D0a Cu3Ti, ion: Cu, by: vacancy, directions: 1 by r2SCAN (on a learned potential's structures, which DFT didn't relax again where its forces were small, with any size correction from that potential's own relaxations) -> migration barrier for Cu by vacancies along the easiest path 1.13 eV